[WC] TlLa2NaSe2S2 (P2/m): hole eff. mass (directional harmonic avg.) = 0.330 m₀, modulus of rigidity (Hill average) = 22.44 GPa, E_VRH = 57.03 GPa, Poisson's ratio (Voigt–Reuss–Hill average) = 0.271, longitudinal wave velocity of the polycrystalline aggregate = 3.689 km/s, transverse wave speed cT in a polycrystalline solid = 2.068 km/s
[r²SCAN+D3(BJ)-ATM] Bi2Sb4Se3Te6 (Cm), sheet, 1 layer (remark: doubtful): hole eff. mass (directional harmonic avg.) = 0.443 m₀
[LDA] InGeO3 (P-31m): hole eff. mass (directional harmonic avg.) = 0.816 m₀
[MS-PBEl] SnZnAgNaS4 (I-4) (remark: doubtful): hole eff. mass (directional harmonic avg.) = 0.659 m₀
[r²SCAN] CdZnMg4O6 (Pm) (remark: doubtful): hole eff. mass (directional harmonic avg.) = 1.306 m₀
[PBEsol] Cs2KRbTe2Se4 (Cm): hole eff. mass (directional harmonic avg.) = 0.520 m₀, ΔE_mix vs. Cm Cs2KRbTe6 and Cm Cs2KRbSe6 = -54.27 meV atom⁻¹
[rVV10] SiSbSe3 (R-3) (remark: doubtful: the gap is so narrow that the bands may be inverted): hole eff. mass (directional harmonic avg.) = 0.211 m₀
[HSE06+D3(BJ)] Se3S5 (P1) (remark: doubtful): hole eff. mass (directional harmonic avg.) = 0.861 m₀